ωB97X-D3(BJ) gives gaseous PH2(NEtMe)⁺ (doublet, cation of: (ethylmethylamino)phosphine) a net atomic charge of phosphorus in the Hirshfeld scheme of 0.38 e, a Hirshfeld charge per terminal H on the central P atom of 0.06 e, a Hirshfeld group charge of the methylethylamido (NMeEt) ligand of 0.49 e, a Hirshfeld atomic spin population of phosphorus of 0.35, a Hirshfeld ρs per terminal H at the central P of 0.04 and a Hirshfeld spin population on the NEtMe ligand of 0.56. ωB97X-D3(BJ) predicts that gaseous PCl2(NEt2)⁻ (doublet, anion of: dichloro(diethylamino)phosphine) has a net atomic charge of phosphorus in the Hirshfeld scheme of 0.12 e, a minimum Hirshfeld atomic charge q(Cl) of -0.47 e, a most positive Hirshfeld charge on a single Cl atom of -0.46 e, a diethylamido (NEt2) Hirshfeld group charge of -0.19 e, a Hirshfeld atomic spin population of phosphorus of 0.74 and a min. Hirshfeld spin on one Cl atom of 0.04. ωB97X-D3(BJ) predicts that gaseous PH2I⁻ (doublet, anion of: iodophosphine) has a net atomic charge of phosphorus in the Hirshfeld scheme of -0.23 e, a charge on each hydrogen atom by Hirshfeld partitioning of -0.04 e, a net atomic charge of iodine in the Hirshfeld scheme of -0.68 e, a Hirshfeld atomic spin population of phosphorus of 0.69, a Hirshfeld spin population on each H atom of 0.02 and a Hirshfeld atomic spin population of iodine of 0.26. ωB97X-D3(BJ) gives gaseous P(NH2)2⁺ (singlet, cation of: diamidophosphorus) a net atomic charge of phosphorus in the Hirshfeld scheme of 0.55 e and a Hirshfeld fragment charge of each amide (NH2) ligand of 0.23 e. ωB97X-D3(BJ) predicts that gaseous PH2Br⁺ (doublet, cation of: bromophosphine) has a net atomic charge of phosphorus in the Hirshfeld scheme of 0.49 e, a charge on each hydrogen atom by Hirshfeld partitioning of 0.11 e, a net atomic charge of bromine in the Hirshfeld scheme of 0.30 e, a Hirshfeld atomic spin population of phosphorus of 0.66, a Hirshfeld spin population on each H atom of 0.04 and a Hirshfeld atomic spin population of bromine of 0.25. ωB97X-D3(BJ) predicts that gaseous PFBr2⁻ (doublet, anion of: dibromofluorophosphine) has a net atomic charge of phosphorus in the Hirshfeld scheme of 0.10 e, a net atomic charge of fluorine in the Hirshfeld scheme of -0.16 e, a charge on each bromine atom by Hirshfeld partitioning of -0.47 e, a Hirshfeld atomic spin population of phosphorus of 0.80, a Hirshfeld atomic spin population of fluorine of 0.08 and a Hirshfeld spin population on each Br atom of 0.06. ωB97X-D3(BJ) predicts that gaseous PCl2Br⁻ (doublet, anion of: bromodichlorophosphine) has a net atomic charge of phosphorus in the Hirshfeld scheme of 0.07 e, a minimum Hirshfeld atomic charge q(Cl) of -0.37 e, a most positive Hirshfeld charge on a single Cl atom of -0.16 e, a net atomic charge of bromine in the Hirshfeld scheme of -0.54 e, a Hirshfeld atomic spin population of phosphorus of 0.76 and a min. Hirshfeld spin on one Cl atom of 0.08. ωB97X-D3(BJ) gives gaseous PO(OMe) (name: methoxooxophosphorus) a net atomic charge of phosphorus in the Hirshfeld scheme of 0.39 e, a Hirshfeld charge on the terminal O atom bonded to the central P of -0.36 e and a Hirshfeld charge of the OMe group of -0.04 e.